{"formula": "face-centered cubic elemental cadmium", "case": "(001) facet, 13.5 Å thick layer", "xc": "PBE", "WF [eV]": 4.17, "experiment": "Cd (hcp (A3), P63/mmc): work function = 4.04 eV (photoelectric)"}
{"formula": "cubic aluminium arsenide", "case": "(110) facet, 18.2 Å thick layer", "xc": "PBE+D3", "electron affinity χ [eV]": 4.40, "experiment": "AlAs (zincblende, F-43m): electron affinity = 3.5 eV (298 K)"}